crystal & symmetry & case & method & remark & phonon heat conductivity at a temperature of 200 K [W/(m K)] & phonon heat conductivity at a temperature of 400 K [W/(m K)] & phonon heat conductivity at a temperature of 600 K [W/(m K)] \\
\hline
4H-SiC & P63mc & interstitial Fe, 4H polytype, charge +2, no free-carrier scattering, 1e20 defects/cm³, averaged over directions & r2SCAN + T-matrix and Boltzmann transport & this method missed its lab check on dopants that give free carriers; the defect's scattering is probably a little low & 373 & 156 & 105 \\